First-principles data

When Na7LiSr8Mn8H48 [Cm] is calculated with hybrid DFT (HSE06), the calculated band gap is 2.5 eV.